Crystal	Case	Theory	Remark	Mo 3d5/2 BE (vs. EF, one-point calibration to experiment) [eV]	XPS chemical shift of Mo 3d5/2 from the substrate component [eV]
bare Mo(110) surface	surface Mo atom (bonded to H and 10 Mo; level with the adsorbate-free surface's top heavy atom; one of 2 alike) beside reacted B2H6 (split into B2H5 (on Mo) and H (on Mo)), coverage 0.89 per nm²	PBEsol ΔSCF on r2SCAN+rVV10 geometries	its lab check passed, but had no case like this; other products may be lower	227.72	-0.18